DFT-r2SCAN run on CuPd₂Te₂ (Cmcm, #63), nonmagnetic calculation finished: volume = 19.5 Å³/atom
DFT-r2SCAN run on HfZr₂O₅Te (Pmmn, #59) finished: formation enthalpy = -3.26 eV atom⁻¹
DFT-r2SCAN run on Li₈Fe₃N₆ (Cc, #9) finished: net magnetic moment μ = 0.06 μB/atom
r²SCAN+rVV10 run on ZnAl₄TcS₈ (R3̄m, #166) finished: formation enthalpy = -1.08 eV atom⁻¹
DFT-r2SCAN run on BaRh₄Sb₁₂ (Im3̄, #204) finished: computed bandgap energy = 0.00 eV
r²SCAN+U run on Sr₂Co₂O₅ (P4/mbm, #127) finished: density ρ = 5.31 g cm⁻³, decomposition energy ΔEd (compound minus competing phases) = 43 meV/atom
DFT-r2SCAN run on Na₁₅Y₃Cu₂ (P4/mmm, #123) finished: density ρ = 1.85 g cm⁻³, crystal binding energy relative to isolated atoms = 1.83 eV atom⁻¹, DOS(EF) = 0.52 per eV per atom
DFT-r2SCAN run on WN (Fm-3m) finished: formation enthalpy = 0.30 eV atom⁻¹; vs expt.: WN (δ, WC-type, P-6m2): formation enthalpy = -24.5 kJ/mol (298 K)
DFT-r2SCAN run on CaCu₂F₇ (C2/c, #15) finished: formation enthalpy = -2.47 eV atom⁻¹
DFT-r2SCAN run on TiTa₂O₆ (P4₂/mnm, #136) finished: mean discharge potential against lithium with a lower cut-off of 0.05 V = 0.72 V, specific capacity for lithium down to 0.05 V = 601 mAh/g, volume expansion on discharge to 0.05 V vs. Li metal = 82 %
DFT-PBE run on magnesium indium sulfide (I4̄, #82) finished: computed bandgap energy = 1.93 eV
r²SCAN+rVV10 run on CaTl₂Pb₂ (Cmmm, #65) finished: density ρ = 10.00 g cm⁻³, decomposition energy ΔEd (compound minus competing phases) = 20 meV/atom, crystal binding energy relative to isolated atoms = 2.90 eV atom⁻¹, DOS(EF) = 0.54 per eV per atom